We ran B3LYP-D4/C-PCM on the first transition state in the aqueous cleavage of the Si-N bond of Si(OH)2F-NHSiH3 (a cluster model of silicon nitride) by H2PO4⁻ (3 further explicit waters, etchant at 1 mol/L, associative path; at this point: Si-O forms) and found that its Si–N_LG distance (LG: leaving group) is 1.709 Å, its magnitude of the imaginary wavenumber is 134 cm⁻¹, its Si···O distance for the bond being formed is 2.312 Å and its entering group–reaction centre–leaving group angle is 80 deg. We ran r²SCAN+rVV10 on acetic acid adsorbed on bare 4H-SiC(11-20) (undissociated, 0.93 molecules/nm²) (remark: at best metastable, as a reacted form is lower in r2SCAN+rVV10) and found that its shortest adsorbate–surface O–Si distance is 1.69 Å, its shortest bond length between adsorbate C and surface C is 1.59 Å, its largest change in C–O bond distance upon adsorption is 0.192 Å, its largest Δd(C-C) on adsorption is 0.019 Å and its largest change in C–H bond distance upon adsorption is 0.011 Å. When the band of the bend of OH bonded to Si (mixed with the Si-O stretch of OH bonded to Si; one mode per cell) at the reacting site after the step H2O(g) → OH* + H* (at the two atoms of one dimer (bare Si and bare Si)) on silicon (001) (clean, 2x1 reconstruction) (2.4 nm² supercell) is calculated with r²SCAN+rVV10 (remark: the product may have lower forms), the contribution of the assigned motion to the band is 48 %. We ran r²SCAN+rVV10 on the reaction N-SiH2I* + NH2 → N-SiH2(NH2)* + I (ligand's substitution by a radical; following N-H* + SiH2I2 → N-SiH2I* + HI; the grafted Si is bonded to one NH of the surface) on β-Si3N4(0001) functionalized with 6.0 NH2 and 6.0 NH per square nanometer (1.50 nm² surface cell) (remark: not checked against measurements; no saddle was found; the products apart lie too high, without the free I atom's spin-orbit coupling) and found that its overall kinetic barrier (largest E_later − E_earlier over all pairs of states, counting desorption) is 0.47 eV. When the gas-phase reaction Rh(Me-amd)3 → Rh(Me-amd)2 + Me-amd (Me-amd: N,N'-dimethylacetamidinato) is calculated with a collision-limit estimate on ωB97M-V//PBE0-D3(BJ) (remark: not checked against measurements), the upper-bound log10 k(p→∞) at 300 °C, with k in s⁻¹ is -0.8 and the upper-bound log10 k(p→∞) at 400 °C, with k in s⁻¹ is 2.4. We ran r²SCAN+rVV10 on the reaction O-Si(NMe2)3* + NH3 → O-Si(NH2)(NMe2)2* + HNMe2 (co-reactant's ligand exchange; following O-H* + Si(NMe2)4 → O-Si(NMe2)3* + HNMe2; the grafted Si is bonded to one O of the surface) on α-cristobalite SiO2(101) with 4.9 single silanols per nm² (1.63 nm² cell) and found that its length of the newly formed Si–N bond in the product is 1.73 Å and its length of the newly formed H–O bond in the product is 0.99 Å. When N_O with added H near the a-Al2O3/a-InGaZnO4 interface (depth in a-InGaZnO4 = 6.5 Å, relative to interface 1) is calculated with r2SCAN (remark: one site in one model; includes a wider rearrangement of the stack; an unsure charge correction; its depth differs with its charge; the passivant doesn't stay bonded at the defect; not checked against measurements), the binding energy of H relative to a free H atom (positive if bound), charge state +5 before and after binding is 2.56 eV, the binding energy with respect to atomic H (positive = exothermic binding) at EF = EV of amorphous InGaZnO4 is 3.98 eV and the binding energy with respect to atomic H (positive = exothermic binding) at EF = EV + Eg/2 of amorphous InGaZnO4 is 3.23 eV. We ran rev-vdW-DF2//r²SCAN+rVV10 on the ligand transfer F* + HCOOH → HCOO* + HF, which hands HCOO to a top In atom (originally bonded to 6 F) on InF3 (01-12) (surface unit cell of 1.17 nm²) (remark: r2SCAN+rVV10 missed its lab check on barriers; a lower path may exist; the barrier may be largely the molecule's release from another site; the product has a lower form) and found that its overall barrier height with desorption, max(Ej − Ei) for state j after state i is 1.12 eV. We ran r2SCAN on the Si–Si complex (Si_In–Si_In) in c-indium oxide (charge +2, C1 symmetry, local vibrational mode: the 6th highest of 8 found about its light atoms) (remark: further local modes may be missing) and found that its mode kinetic energy fraction on the defect Si with the shorter nearest-neighbor Si–O distance is 0.44, its fractional contribution to the mode's kinetic energy from the larger contributor of 2 oxygen atoms 1.70 Å from the defect's silicon is 0.30, its fractional contribution to the mode's kinetic energy from the smaller contributor of 2 oxygen atoms 1.70 Å from the defect's silicon is 0.10, its mode kinetic energy fraction on O at 1.69 Å from the defect's Si is 0.03 and its θ from ⟨110⟩ of the mode eigenvector on the defect's Si with the shorter nearest-neighbor O distance is 16 deg. We ran r²SCAN on HSE06 geometries on Zn on Ga's site next to a vacancy of O in β-Ga2O3 (C2/m) (charge 0, spin 1/2, on the O site with 3 Ga at a mean 1.91 Å and the Ga site with 6 O at a mean 2.00 Å, about C1 symmetry, nucleus: Ga with 5 O at 1.91 to 1.98 Å, 3.51 Å from the atom with the most spin) (remark: this charge is never the stable one) and found that its ⁶⁹Ga nuclear quadrupole coupling eQV_zz/h is 30.3 MHz and its Voronoi spin population of the atom is 0.059 electrons. When the adsorbed product of the step O-SiCl3* + H2O → O-SiCl2(OH)* + HCl (earlier: SiCl4 binds at O-H and loses Cl as HCl) on amorphous InGaZnO4 surface with OH at an areal density of 6.9 nm⁻² (adsorbate coverage of 0.86 per nm²) is calculated with r²SCAN on r²SCAN+rVV10 geometries (remark: one small patch, and a learned potential made the glass; the surface is metastable, as it has a lower form; the product may have lower forms), the change in the vacuum energy level from the adsorbate-free to the adsorbate-covered surface is 0.43 eV. We ran ωB97M-V/C-PCM//B3LYP-D4 on the aqueous oxidation of the Si-Si bond of Si(SiH3)2F-SiH3 (a cluster model of silicon) by H2O2 with F⁻ (3 further explicit waters, etchant at 1 mol/L, its parts already together, multistep oxidation) (remark: this method missed its lab check) and found that its ΔG‡(25 °C, largest rise from reactants or any earlier minimum) is 49.0 kJ mol⁻¹ and its log10(k_Eyring/s⁻¹) per bond at 25 °C with 1 mol/L pre-associated etchant is 4.2. When an ordered monolayer of the phosphonic acid C4H11O3P (R-PO(OH)2 → RPO3H* + ½ H2, R = butyl) on clean Re(0001) (5.08 molecules/nm², 1 per cell) is calculated with optB88-vdW on rev-vdW-DF2 geometries (remark: this kind of calculation missed its lab check; such changes were mostly too negative; noisy by about 0.05 eV), the coating-induced work function change is -2.72 eV. When the gas-phase reaction Mo((CH3)3CN)2(N(CH3)2)2 + SiH3OH → Mo((CH3)3CNH)((CH3)3CN)(N(CH3)2)2(OSiH3) (second reactant: a molecular model of a lone silanol, in its smallest model; surface modeled: silica) is calculated with transition-state theory with Eckart tunneling on ωB97M-V//ωB97X-D3(BJ) (remark: not checked against measurements), the log10 P_rxn (per collision, T = 100 °C, high-pressure limit) is -9.0, the log10 P_rxn (per collision, T = 200 °C, high-pressure limit) is -8.6, the log10 P_rxn (per collision, T = 300 °C, high-pressure limit) is -8.2 and the log10 P_rxn (per collision, T = 400 °C, high-pressure limit) is -8.0. When Cd on Ga's site next to S on N's site in wurtzite GaN (P63mc) (in its lowest form at each charge) is calculated with HSEsol (remark: not checked against measurements), the transition level ε(+/0) measured from the VBM is 0.09 eV, the pressure coefficient of the (+1/0) transition level relative to the valence band maximum is -1 meV/GPa and the rate of change with pressure of EC − ET for the (+1/0) level is 38 meV/GPa. When (CH3)2NNH2(a) → N(CH3)2(a) + NH2(a) on iodine-precovered molybdenum (110) at 5.3 I nm⁻² (1.12 nm² surface supercell) is calculated with optB88-vdW//rev-vdW-DF2 (remark: the same calculation in rev-vdW-DF2 missed its lab check on clean surfaces' barriers; the barrier may be too high, as the path starts above the reactants' lowest state; the layer rearranges into a higher form than its reference, and a lower one may exist), the intrinsic activation energy of the surface step, from the adsorbed reactant is 0.76 eV and the change in transition-state energy from the clean surface, with both energies relative to the gas is 1.25 eV. We ran rev-vdW-DF2 on AlHI2 on η2-CuAl(001), Al/Cu termination, axes chosen so that b < c < a (remark: this method missed its lab check on binding energies) and found that its ΔG_ads (harmonic approximation, 200 °C, 10 Pa) is -0.92 eV, its ΔG_ads (harmonic approximation, 300 °C, 10 Pa) is -0.65 eV and its ΔG_ads (harmonic approximation, 400 °C, 10 Pa) is -0.38 eV. When a surface Hf atom (bonded to 6 O, and to O of the adsorbate; 3.3 Å below the adsorbate-free surface's top heavy atom) beside intact adsorbed Co(CO)3(NO) on amorphous HfO2 with 6.7 OH per nm² (coverage 0.84 per nm²) is calculated with HSE06 ΔSCF on r²SCAN+rVV10 geometries (remark: its lab check passed, but had no case like this; one small patch, and a learned potential made the glass; less sure, as electrons probably drifted into a level that the hole pulls down; less sure for a transition metal in a compound), the Hf 4f7/2 BE shift from the substrate signal is 0.33 eV. When the Si–Si complex (Si_B–Si_B) in cubic boron nitride (charge +1, spin 1/2, about C2v symmetry, nucleus: N with 3 B at 1.57 Å and 1 Si at 1.73 Å, 1.73 Å from the atom with the most spin, mean of 2 alike) is calculated with HSE06, the ¹⁴N principal hyperfine coupling constant (smallest in magnitude) is 11.7 MHz, the ¹⁴N HFC principal value Aii (second largest in magnitude) is 11.7 MHz, the largest-magnitude principal value of the ¹⁴N hyperfine tensor is 12.8 MHz and the part of the ¹⁴N hyperfine constant a_iso due to core-electron spin polarization is 0.04 MHz. When Au self-diffusion along the Σ5 (001) twist grain boundary in fcc Au is calculated with RPBE (remark: the same calculation in r2SCAN missed its lab check), the vacancy formation energy Ev^f (Au) is 0.28 eV. We ran PBE0-D3(BJ)//ωB97X-D3(BJ) on the reactant complex of the gas-phase ligand exchange Ni(CH2CHCH2)Cp + Ga(CH3)3 → Ni(CH3)Cp + Ga(CH2CHCH2)(CH3)2 (total electron spin 0) (remark: not checked against measurements) and found that its enthalpy change from the free reactants at 298 K is -21.5 kJ mol⁻¹. We ran HSEsol on the vacancy–Zn complex (Vac_O–Zn_Sn) in rutile tin dioxide (P4_2/mnm) (ground-state structure at each charge state q) (remark: not checked against measurements) and found that its Ω_rel at q = 0 is 0.5 Å^3, its dE_f/dε for biaxial strain in the (001) plane, tension positive, q = 0 is -12 meV/% and its strain coefficient of the formation energy for uniaxial stress along [100], tension positive, charge state q = 0 is -2 meV/%. When a Ga atom (bonded to 4 O; 2.56 Å from the defect) at interstitial H (charge +1; as a hydroxyl; nearest metals Zn at 2.5 Å, Ga at 2.6 Å, In at 2.6 Å, In at 2.7 Å and In at 2.7 Å) in amorphous phase of In-Ga-Zn-O with 2:3:1 cation stoichiometry is calculated with r2SCAN (remark: such values missed their lab check; a learned potential made the glass), the ⁷¹Ga QCC (C_Q) is -17.1 MHz and the EFG asymmetry parameter η is 0.85. When a single Bi adatom on Ag(100) is calculated with r²SCAN+rVV10, the minimum adatom–Ag distance in the ground-state adsorption geometry is 2.82 Å, the adsorption height at the most stable site, measured from the clean surface's topmost atom is 1.89 Å, the Bader charge at the preferred adsorption site is 0.08 e and the magnitude of the Hirshfeld atomic spin population N↑ − N↓ of the adatom at the minimum-energy site is 0.00 Bohr magnetons. When the F–Al complex (F_O–Al_Zr) in HZO (Pc) (polar orthorhombic phase, Hf and Zr in alternate (001) planes, charge +1, spin 1/2, on the O site with 2 Hf and 1 Zr at a mean 2.11 Å, about C1 symmetry, nucleus: Al with 5 O at 1.87 to 1.97 Å, part of the defect, 1.89 Å from the atom with the most spin) is calculated with HSE06 (remark: a lower, rearranged state exists; the isotropic part lacks core polarization), the ²⁷Al principal hyperfine constant Aii (smallest in magnitude) is -32.1 MHz, the principal ²⁷Al hyperfine coupling of second-largest magnitude is -34.1 MHz and the largest-magnitude principal component of A(²⁷Al) is -35.2 MHz. We ran r²SCAN+rVV10 on Na-Y co-doped wurtzite ZnO with 16.7% Na and 16.7% Y on the cation sites (zero stress, single Zn32Na8Y8O48 SQS, monodomain state) (remark: not checked against measurements; functionals disagree widely) and found that its e33 is 1.58 C/m2. When a substitutional C impurity at the Sr site in Aurivillius-phase strontium bismuth tantalate (Cmc2_1) is calculated with r2SCAN, the Bader charge of the C atom in charge state +2 is 2.27 e and the Bader charge of the C atom in charge state 0 is 1.25 e. When the gas-phase oxidative-addition pathway from IrCl(CO)2 + HI to IrHClI(CO)2 is calculated with ωB97X-D3(BJ), the 298 K reaction entropy at 1 bar is -144.0 J/(mol K) and the ΔZPE of reaction is 10.6 kJ mol⁻¹. When As substituting for Ti at the I2 intrinsic stacking fault on (0001) in titanium (P6_3/mmc) is calculated with r2SCAN (remark: this method probably overstates the magnetism), the distance between arsenic and its closest atom, for As on the site nearest the fault plane is 2.833 Å, the shortest interatomic distance to As at a site far from the fault is 2.825 Å and the defect relaxation volume away from the fault, in the bulk-like region is -5.9 Å^3. We ran G0W0@ωB97X-D3(BJ)//ωB97X-D3(BJ) on gaseous InEtCl2 (name: dichloro(ethyl)indium) (remark: not checked against measurements) and found that its electron binding energy of occupied level 2, numbered downward from the highest with degenerate levels taken together is 11.3 eV, its electron binding energy of occupied level 3, numbered downward from the highest with degenerate levels taken together is 11.8 eV, its electron binding energy of occupied level 4, numbered downward from the highest with degenerate levels taken together is 12.2 eV, its electron binding energy of occupied level 5, numbered downward from the highest with degenerate levels taken together is 13.4 eV, its electron binding energy of occupied level 6, numbered downward from the highest with degenerate levels taken together is 13.8 eV and its electron binding energy of occupied level 7, numbered downward from the highest with degenerate levels taken together is 14.3 eV. When an O atom (neighbours Ga at 1.98 Å (which has 5 O), In at 2.03 Å (4 O), In at 2.16 Å (5 O); 2.78 Å from the defect) at an O vacancy (charge +2; the missing O was bonded to 1 In and 2 Ga; nearest metals In at 2.4 Å, Ga at 2.9 Å, In at 3.3 Å, Ga at 3.4 Å and Ga at 3.5 Å) in amorphous In-Ga oxide (In:Ga = 1:1) (1 eV broadening, energy scale calibrated to ZnO's measured peak) is calculated with r²SCAN with half a core hole (remark: not checked against measurements; a learned potential made the glass; includes a lasting rearrangement of the glass), the cross section at the 1st of 3 maxima in the O K-edge NEXAFS spectrum is 0.72 Mb, the O K-edge absorption cross section at the 2nd of 3 peaks is 0.99 Mb and the peak absorption cross section σ_peak at the oxygen K edge (3rd peak out of 3) is 0.71 Mb. We ran PBEsol on monolayer Si2STe in the SnS structure, Si and S on top, Si and Te at the bottom (undistorted form, lattice and atoms fully relaxed) (remark: not checked against measurements; the gap closes away from the polar form, so it's sensitive to the k-mesh; the gap closes, so it's sensitive to the k-mesh) and found that its energy relative to the polar phase is 130.52 meV per 4-atom cell.